Computed values

Crystal, System, Method, Remark, Result
InGaZnO₄ with an amorphous structure, "O atom (bonded to 1 In and 2 Ga at 1.86 to 2.16 Å), defect-free, melt-quenched sample 6", r²SCAN, such values missed their lab check; a learned potential made the glass, quadrupole coupling C_Q of ¹⁷O 5.72 MHz; field-gradient asymmetry η 0.48
amorphous In-Ga-Zn oxide (In:Ga:Zn = 3:1:2), "O atom (bonded to 3 In and 1 Zn at 2.05 to 2.16 Å), defect-free, quenched sample 3", r2SCAN with semicore states, such values missed their lab check; a learned potential made the glass, quadrupole coupling C_Q of ¹⁷O 2.47 MHz